Computed values

B-doped diamond (Fd-3m) with [B] = 2.8×10²¹ cm⁻³ (1.56 at.% on C sites), periodic array of neutral dopants, at the undoped r2SCAN lattice, site symmetry -43m
functional: DFT (r2SCAN)
remark: not checked against measurements
average first-shell distance around boron: 1.580 angstrom
magnitude of the B off-centring from the lattice site: 0.00 angstrom
average distance from the original host atom to its nearest neighbors before substitution: 1.541 angstrom

In-site-doped InAs (F-43m) with 5.6×10²⁰ B atoms per cm³ (3.12% of that sublattice), periodic array of neutral dopants, at the undoped r2SCAN+rVV10 lattice, site symmetry -43m
functional: DFT (r2SCAN)
remark: not checked against measurements
average first-shell distance around boron: 2.188 angstrom
magnitude of the B off-centring from the lattice site: 0.00 angstrom
average distance from the original host atom to its nearest neighbors before substitution: 2.634 angstrom

ZnO (P63mc) with B on 2.78% of the Zn sites (1.2×10²¹ cm⁻³), periodic array of neutral dopants, at the undoped r2SCAN lattice, site symmetry 3m
functional: DFT (r2SCAN)
remark: not checked against measurements
average first-shell distance around boron: 1.534 angstrom
minimum nearest-neighbour distance of B: 1.526 angstrom
d_max(B–NN): 1.537 angstrom
magnitude of the B off-centring from the lattice site: 0.02 angstrom
average distance from the original host atom to its nearest neighbors before substitution: 1.973 angstrom